Calculated properties

PbBi2Ca in P4/mmm, #123, fixed LaBi2Pb cell by PBEsol → electronic DOS in a window of about ±0.2 eV centered on the Fermi energy 0.577 states/eV per atom, ⟨v_F⟩ 6.901 10⁵ m/s
germanium(II) sulfide (GeS), nanosheet by PBE → IP 5.1 eV
cadmium dichloride (CdCl2), nanosheet by PBEsol+D3 → calculated bandgap 4.0 eV
Ru4GeSi3 in Pm by PBE → mean atomic volume 14 Å³/atom
AlB7N8 in P-6m2, #187, external pressure of 3 GPa by PBE+D3(BJ) → conduction-band effective mass 0.54 m_e
TiSnSr2O6 in Fm-3m, #225, uniaxial [110] strain of -1.2% by rigid-ion Morse (force field) → strain-induced change in total energy 1.415 meV atom⁻¹, uniaxial tensile stress (negative in compression) -2.988 GPa
As2SiO5 in Cmc21, #36 by SevenNet-l3i5 (machine-learned potential) → incompressibility 56 GPa
Sn2GeSiO8 in P2/m, #10, +1.5% (001) biaxial strain by PBE → conduction-band effective mass 0.20 m_e